First-principles data

Crystal, System, Functional, Remark, "Binding energy relative to 2 separated H interstitials 5.8 Å deep in amorphous ZrO2 (positive for binding), with the Fermi level at the a-ZrO2 VBM [eV]", "Eb (positive = bound) vs. 2 isolated interstitial H atoms 5.8 Å into a-ZrO2, EF at midgap of a-ZrO2 [eV]"
O vacancy with 2 added H atoms near the amorphous ZrO2/amorphous Al2O3 interface, 0.1 angstroms inside the Al2O3 (amorphous) from interface 1, DFT-r2SCAN, one site in one model; the defect moves or rebonds away from this site; a lower structure may be missing; the passivant doesn't stay bonded at the defect; its depth differs with its charge; not checked against measurements, -1.65, -1.65